crystal	space group	functional	remark	E$_f$ [eV atom⁻¹]
trigonal Ba$_3$Hf$_2$SnO$_9$	P$\bar{3}$m1, no. 164	BLYP	doubtful: it includes the strain energy of another functional's geometry	-3.20
CdAl2SeTe3	P1	vdW-DF-cx	doubtful: it includes the strain energy of another functional's geometry	-0.49
trigonal SrCa$_2$F$_6$	P$\bar{3}$1m, no. 162	vdW-DF3-opt2	-	-4.00
orthorhombic ordered Ta$_{0.5}$Nb$_{0.5}$Ru	Imma, no. 74	PBEsol	-	-0.26
hexagonal TiCu$_2$	P6/mmm, no. 191	r2SCAN	-	-0.11
rhombohedral AgRhSe$_2$	R3m, no. 160	PBEsol	-	-0.20
monoclinic Ag$_2$PbSnS$_2$Se$_2$	C2, no. 5	LDA	-	-0.28
CaLa3	P-6m2	r²SCAN-L	-	0.04
CdHgZn2S4	I-42m	WC	-	-0.61
orthorhombic Co$_3$Cd$_2$B$_2$	Cmmm, no. 65	PBEsol	-	-0.03
MgPb4Te4Se	C2/m	PET-OMAD-S (machine-learned potential)	-	-0.49
orthorhombic Nb$_5$Al	Cmmm, no. 65	WC	doubtful: it includes the strain energy of another functional's geometry	-0.10
hexagonal SnNi$_3$Ge$_2$	P6/mmm, no. 191	PET-OMat-S (machine-learned potential)	-	-0.26
trigonal Hf$_3$S$_3$SeTe$_2$	P31m, no. 157	LDA	doubtful: it includes the strain energy of another functional's geometry	-1.32
cubic MnPt$_7$	Fm$\bar{3}$m, no. 225	HSE06	not the ground state	-0.35
cubic ordered Sr$_{0.25}$Ca$_{0.75}$O	P$\bar{4}$3m, no. 215	MACE-MPA-0 (machine-learned potential)	-	-2.86
ScGa2AlO6	C2/m	revTPSS	doubtful: it includes the strain energy of another functional's geometry	-2.45
rhombohedral Ir$_2$PtAl$_4$	R$\bar{3}$m, no. 166	PBEsol	-	-0.88
monoclinic ordered ScP$_{0.25}$As$_{0.25}$Sb$_{0.5}$	P2/m, no. 10	r2SCAN	-	-1.37
tetragonal TiSi$_2$C$_3$	I$\bar{4}$m2, no. 119	MACE-MPA-0+D3(BJ) (machine-learned potential)	-	-0.12
SrRu2Ga3	P6/mmm	HSE06	-	-0.37
orthorhombic Cu$_2$HgGeSe$_2$Te$_2$	Fmm2, no. 42	PBEsol	-	-0.14
rhombohedral LaPd$_2$Cd	R$\bar{3}$m, no. 166	HSE06	-	-0.83
orthorhombic Nb$_3$Ru	Immm, no. 71	r2SCAN	-	-0.23
V2NbFe	Fm-3m	SevenNet-0 (machine-learned potential)	-	-0.01
Ta6AgSn	Pm-3	HSE06	doubtful: it includes the strain energy of another functional's geometry	0.13
orthorhombic Sr$_4$Ir$_2$Pt$_2$C$_3$N	Fmmm, no. 69	optB86b-vdW	doubtful: it includes the strain energy of another functional's geometry	-0.37
Y2PtZn	P4/mmm	rMS-RPBEl	-	-0.81
hexagonal Ti$_2$In	P6$_3$/mmc, no. 194	HSE06	-	-0.15
tetragonal BaZrN$_2$	P4/nmm, no. 129	PBEsol	-	-1.41
monoclinic Fe$_2$Pt$_3$Ni	C2/m, no. 12	r²SCAN+rVV10	-	-0.30
orthorhombic Zn$_4$Si	Cmmm, no. 65	HSE06	-	0.15